First-principles data

We ran r2SCAN+rVV10 on a surface Ru atom (bonded to 9 Ru, and to C of the adsorbate; 1.1 Å below the adsorbate-free surface's top heavy atom) beside reacted CF2 (split into CF (on Ru) and F (on Ru)) on Ru(0001)-p(2×2)-O (θ = 1/4, hcp sites) (adsorption density 0.99 nm⁻²) (remark: other products may be lower) and found that its smallest bond length d(Ru–Ru) is 2.60 Å, its max. Ru-Ru bond distance is 2.75 Å and its r(Ru_surf–C_ads) is 1.98 Å.